DFT results

M05-2X gives tetragonal Cu₃NbTe₄ (space group I4̄2m) (remark: doubtful) a computed band gap of 2.90 eV.
hybrid DFT (HSE06) gives orthorhombic Sc₃Sb₂Se (space group Immm) an elastic Debye temperature of 340.3 K.
hybrid DFT (HSE06) predicts that Pb4Zn4Se7Te (space group P3m1) (on the lattice of Cd4Zn4Se7Te) has a computed band gap of 0.56 eV.
DFT (r2SCAN) predicts that TaW3C2N2 (space group Cm) (-0.8% uniaxial strain along [001]) has a density of states within about 0.2 eV of the Fermi level of 0.205 states/eV per atom, an energy relative to the unstrained cell of 1.381 meV/atom and a uniaxial stress, positive in tension of -5.289 GPa.
DFT-PBEsol predicts that MnNi5Ga6 (space group Immm) (-2% biaxial strain in the (001) plane) (remark: not the ground state) has a volume of 11.7 Å³ per atom.
DFT (r2SCAN) predicts that orthorhombic MgScNO (space group Pbcm) (P = 4.5 GPa) has a volume of 12.0 Å³ per atom.
B3LYP predicts that monoclinic PbCd₂ZnSe₄ (space group Cm) (under biaxial strain of +0.8% in the (010) plane) has a computed smallest direct gap of 2.151 eV.
DFT-PBEsol gives YTaBi2O8 (space group Imm2) a transverse speed of sound in a polycrystal of 2.800 km/s and an elastic Debye temperature of 386.7 K.
DFT-PBEsol predicts that tetragonal In₃GaAs₃Bi (space group P4/mmm) has a reflectance at 589 nm of 73.35 %, a refractive index at 589 nm of 3.336, a refractive index at 193 nm of 0.879 and an extinction coefficient at 193 nm of 2.160.
PET-OMat-S (machine-learned potential) predicts that GdCu2Al3 (space group P6/mmm) (remark: without LO-TO splitting) has a highest zone-center phonon of 429 cm⁻¹.
vdW-DF gives rhombohedral ordered Cd₀.₄Hg₀.₆S (space group R3m) a computed smallest direct gap of 0.217 eV.
DFT (LDA) predicts that LaPb2BiO6 (space group R-3) has an electron effective mass of 0.50 electron masses.